According to LAK on r2SCAN geometries, F-43m GaAs with [Zr_Ga] = 1.4×10²¹ cm⁻³ (6.25% of Ga sites) (periodic array of neutral dopants, at the undoped r2SCAN lattice, no spin-orbit coupling) (remark: not checked against measurements; one dopant per cell can't show mixed charge states) has a number of free charge carriers in the host bands per impurity atom of 0.00.